At the r2SCAN level, the (10-10) surface of wurtzite cobalt monoxide (space group P63mc, hexagonal) (on: cation) shows a ΔE_O* (metal/metalloid ion site) of 1.03 eV.